Calculated properties

compound & symmetry & system & functional & surface formation energy [J/m^2] \\
\hline
ErAl$_2$Ge$_2$(10$\bar{1}$2) surface & P$\bar{3}$m1 & top layer Ge, then Al & r2SCAN meta-GGA & 0.72 \\
SrAgBi(10$\bar{1}$2) surface & P6$_3$/mmc & top layer AgBi, then 2 Sr & r²SCAN+rVV10 & 0.72 \\